Task: estimate the HSE06 on r2SCAN geometries result for an O atom (bonded to 1 In, 1 Ga and 1 Zn; 3.05 Å from the defect) at interstitial H (charge -1; as H on metal; nearest metals In at 1.8 Å, In at 1.9 Å, In at 2.6 Å, Zn at 3.2 Å and In at 3.6 Å) in a-InGaZnO₄ (cooling rate 270 K/ps) (remark: such values missed their lab check; a learned potential made the glass; usually not the lowest form at this charge).
Answer: quadrupole coupling C_Q of ¹⁷O 4.86 MHz